Formula & Space group & measured & Theory & Calculated band gap E$_g$ [eV] \\
\hline
wurtzite-stannite Cu2ZnGeS4 & Pmn21 & band gap = 2.1 eV (orthorhombic) & HSE06 & 1.80 \\
Cu2SnTeSe2 & Imm2 & - & HSE06 & 0.54 \\
Mn$_4$Y$_4$Ca$_4$Ba$_5$O$_{21}$ & I4/m & - & r²SCAN+U & 2.20 \\
MoIn$_2$O$_6$ & P321 & - & HSE06 & 3.39 \\
Sc$_3$BiS$_6$ & P2$_1$/m & - & HSE06 & 2.41 \\
WPa$_4$Sr$_7$F$_{44}$ & P1 & - & HSE06 & 2.92 \\
Zn$_5$K$_2$As$_4$ & Cmcm & - & r²SCAN+rVV10 & 0.67 \\
Ga$_5$Sc$_3$O$_{12}$ & Ia$\bar{3}$d & - & an optimally tuned hybrid with spin-orbit coupling & 6.23 \\